Calculated properties

| Formula | System | Method | Remark | Result |
|---|---|---|---|---|
| homogeneous gas-phase protolytic reaction between TaBr$_5$ and HCl producing TaBr$_4$Cl and HBr | - | PBE0-D3(BJ)//ωB97X-D3(BJ) | the same calculation in ωB97M-V missed its lab check on transition metals' reaction enthalpies | ΔH of reaction at 298 K -1.4 kJ mol⁻¹ |
| dried amorphous SiO2, with strained, exposed Si and 1.4 free OH per nm² | I atom (bonded to Hf; one of 4 alike) of intact adsorbed HfI4, coverage 0.69 per nm² | r2SCAN ΔSCF on r2SCAN+rVV10 geometries | not checked against measurements; one small patch, and a learned potential made the glass; the surface is metastable, as it has a lower form; at best metastable, as a reacted form is lower | I 3d5/2 binding energy shift relative to I bonded to Hf in gas-phase HfI$_4$ -1.14 eV; I 3d5/2 XPS shift due to initial-state effects, relative to Hf-bound I in HfI$_4$ vapor -0.37 eV; final-state effect on the I 3d5/2 core-electron binding energy shift from I bonded to Hf in gaseous HfI$_4$ -0.77 eV |
| gas-phase reaction SiH3Cl + HF → SiH2FCl + H2 | - | r2SCAN-D4//PBE0-D3(BJ) | - | enthalpy change of the reaction at 298 K -131.5 kJ mol⁻¹ |
| polar Pca2₁ Hf$_{0.5}$Zr$_{0.5}$O$_2$ containing Eu on 18.8% of cation sites together with compensating O-site vacancies on 4.69% of O sites | σ = 0, Hf$_{13}$Zr$_{13}$Eu$_6$O$_{61}$ SQS (one configuration), monodomain, direction 1 = longest axis, direction 3 = +P defined from the fluorite structure | r²SCAN | not checked against measurements; the polar phase is strongly distorted; a more distorted form of the stress-free polar phase is lower | d$_{33}$ -1.2 pm/V; d$_{31}$ 1.3 pm/V; d$_{32}$ -1.5 pm/V; d$_{15}$ 0.5 pm/V; d$_{24}$ 10.5 pm/V; effective piezoelectric coefficient d33,f of a clamped film along c -1.41 pm/V |
| pristine NiAl (110) facet | Co atom (bonded to 3 C and N, and to Al of the surface) of intact adsorbed Co(CO)3(NO), surface coverage 1.08 nm⁻² | PBEsol ΔSCF on r2SCAN+rVV10 geometries | its lab check passed, but had no case like this; its calibration, in a metal, may not carry over; less sure for a transition metal in a compound | E$_B$(Co 2p3/2) (E$_F$ = 0, calibrated to one experimental line) 779.69 eV |
| bare Cu(111) | reaction [CH3O3S]* + Ru(tmm)(CO)3 → [CH3O3S]Ru(tmm)(CO)2* + CO (Ru(tmm)(CO)3 = tricarbonyl(trimethylenemethane)ruthenium) at a full inhibitor layer of methanesulfonic acid (bound by MeSO3H → CH3SO3* + ½ H2; 5.4 per nm²), 1.48 nm² cell | rev-vdW-DF2//r2SCAN+rVV10 | not checked against measurements; an unconfirmed saddle; the reference layer relaxed to a lower form | apparent activation energy relative to the separated reactants 1.56 eV; transition-state energy relative to the adsorbed state 1.98 eV |
| non-crystalline InGaZnO$_4$ | O atom (neighbours Zn at 2.04 Å (which has 4 O), In at 2.08 Å (5 O), Zn at 2.09 Å (4 O), In at 2.11 Å (5 O); 2.75 Å from the defect) at an O vacancy (charge 0; the missing O was bonded to 2 In and 1 Zn; nearest metals Zn at 1.7 Å, In at 1.8 Å, In at 2.2 Å, Zn at 2.7 Å and Zn at 3.1 Å) | LAK on r2SCAN geometries | such values missed their lab check; a learned potential made the glass | ¹⁷O quadrupole coupling constant (C_Q) -2.16 MHz; EFG tensor asymmetry 0.41 |
| an adlayer of CH3C on Si-terminated TiSi(210) (axes b < c < a) | 0.97 nm² cell | rev-vdW-DF2 | - | Φ(θ = 4.1 nm⁻²) 3.59 eV; Δq$_{Bader}$ per adsorbate (mean, negative for electron gain) at 4.1 nm⁻² -1.40 e; Φ(θ = 5.1 nm⁻²) 3.63 eV; Δq$_{Bader}$ per adsorbate (mean, negative for electron gain) at 5.1 nm⁻² -1.39 e; Φ(θ = 6.2 nm⁻²) 3.55 eV; Δq$_{Bader}$ per adsorbate (mean, negative for electron gain) at 6.2 nm⁻² -1.40 e |